Simulation summary

rutile NbO<sub>2</sub> (P4<sub>2</sub>/mnm), under an applied pressure of 6 GPa by PBEsol → mean density of states in a window of roughly ±0.2 eV centred on E<sub>F</sub> 0.480 states/eV per atom, enthalpy difference with respect to the cubic fluorite structure -124.0 meV per atom
ordered Hf<sub>0.5</sub>Ti<sub>0.5</sub>N (P4/mmm), under an applied pressure of 2 GPa by SCAN → mean density of states in a window of roughly ±0.2 eV centred on E<sub>F</sub> 0.386 states/eV per atom, mean magnitude of the group velocity on the Fermi surface 7.804 10⁵ m/s
Ti2NbMoC4 (P2/m) by LAK → mean density of states in a window of roughly ±0.2 eV centred on E<sub>F</sub> 0.353 states/eV per atom
SnHgSeTe (R3m) by LDA → mean density of states in a window of roughly ±0.2 eV centred on E<sub>F</sub> 0.406 states/eV per atom, mean magnitude of the group velocity on the Fermi surface 7.442 10⁵ m/s
RuSi2 (Fm-3m), on the lattice of CoSi2 by optB88-vdW → mean density of states in a window of roughly ±0.2 eV centred on E<sub>F</sub> 0.615 states/eV per atom, mean magnitude of the group velocity on the Fermi surface 6.343 10⁵ m/s
HfCrCSi (R3m), under an applied pressure of 6 GPa by LDA → mean density of states in a window of roughly ±0.2 eV centred on E<sub>F</sub> 0.528 states/eV per atom, mean magnitude of the group velocity on the Fermi surface 2.359 10⁵ m/s
CuRhAl intermetallic (Pmmm) by r2SCAN → mean density of states in a window of roughly ±0.2 eV centred on E<sub>F</sub> 0.364 states/eV per atom, mean magnitude of the group velocity on the Fermi surface 7.404 10⁵ m/s
ZrNbMo<sub>2</sub>N<sub>4</sub> (zirconium niobium molybdenum nitride) (P2/m), +1.5% biaxial strain in (001), no Poisson relaxation by r2SCAN → mean density of states in a window of roughly ±0.2 eV centred on E<sub>F</sub> 0.330 states/eV per atom, elastic strain energy 10.24 meV per atom, avg. in-plane stress (+ = tension) 9.718 GPa
MnFePtNi intermetallic (Cmmm) by AM05 → mean density of states in a window of roughly ±0.2 eV centred on E<sub>F</sub> 1.301 states/eV per atom, degree of spin polarisation around E<sub>F</sub> 1.20 %, largest atomic spin magnetic moment 2.999 μB
MnRh<sub>3</sub>B<sub>2</sub>C<sub>2</sub> (P-6m2), uniaxial [0001] strain of +2.4%, laterally clamped by PBE → mean density of states in a window of roughly ±0.2 eV centred on E<sub>F</sub> 0.296 states/eV per atom
In<sub>2</sub>B<sub>3</sub>As<sub>5</sub> (Fmm2), under an applied pressure of 0.5 GPa by rVV10 → mean density of states in a window of roughly ±0.2 eV centred on E<sub>F</sub> 0.367 states/eV per atom
BaLaAl<sub>8</sub> intermetallic (Cmmm) by PBE (remark: doubtful) → mean density of states in a window of roughly ±0.2 eV centred on E<sub>F</sub> 0.384 states/eV per atom
NbWS2Se2 (P3m1) by GFN1-xTB (tight binding) → mean density of states in a window of roughly ±0.2 eV centred on E<sub>F</sub> 0.764 states/eV per atom, G<sub>VRH</sub> 21.96 GPa, Hill Young's modulus E<sub>H</sub> 58.26 GPa, elastic stiffness coefficient c<sub>11</sub> 138.1 GPa, elastic stiffness coefficient c<sub>12</sub> 33.28 GPa, elastic stiffness coefficient c<sub>13</sub> 14.99 GPa
Cu3Au-type MnPt<sub>3</sub> by PBEsol → mean density of states in a window of roughly ±0.2 eV centred on E<sub>F</sub> 0.816 states/eV per atom, degree of spin polarisation around E<sub>F</sub> 29.80 %, G<sub>VRH</sub> 107.2 GPa, Hill Young's modulus E<sub>H</sub> 281.9 GPa, elastic stiffness coefficient c<sub>11</sub> 354.2 GPa, elastic stiffness coefficient c<sub>12</sub> 202.3 GPa
CrNiTe<sub>2</sub> (chromium nickel telluride) (P-3m1), -3% uniaxial strain parallel to [11-20] by PBEsol → mean density of states in a window of roughly ±0.2 eV centred on E<sub>F</sub> 0.620 states/eV per atom, mean magnitude of the group velocity on the Fermi surface 3.935 10⁵ m/s, degree of spin polarisation around E<sub>F</sub> 35.97 %, largest atomic spin magnetic moment 2.781 μB, elastic strain energy 4.614 meV per atom, stress along the uniaxial loading direction (positive for tension) -2.654 GPa
Pb<sub>2</sub>CoZnS<sub>4</sub> (lead cobalt zinc sulfide) (P4/mmm), under an applied pressure of 3 GPa by BLYP → mean density of states in a window of roughly ±0.2 eV centred on E<sub>F</sub> 0.543 states/eV per atom, degree of spin polarisation around E<sub>F</sub> -71.75 %, largest atomic spin magnetic moment 1.198 μB